According to PBE, a sheet of In3GaTe4 (+3% biaxial strain in its plane) has an average in-plane stress (tensile positive) of 1.456 N/m.
According to r²SCAN, SiGe (Imm2) has a Hill shear modulus of 63.30 GPa, a Young's modulus (Voigt–Reuss–Hill average) of 152.6 GPa, a Poisson's ratio (Voigt–Reuss–Hill average) of 0.205, a Vickers hardness H_V from an empirical formula of 9.558 GPa and an aggregate compressional wave velocity V_P of 6.609 km s⁻¹.
According to PW91+U, a two-dimensional (2D) nanosheet of copper tungsten sulfide (Cu2WS4) (uniaxially strained in-plane by +1%, normal to a shortest lattice vector) has a calculated energy gap of 1.7 eV.
At the PET-OMAD-S (machine-learned potential) level, HgSbZn (#129) (remark: doubtful: it relaxed to a cell whose proportions differ from the given one's by over 8%) shows an atomic volume of 24 Å³/atom.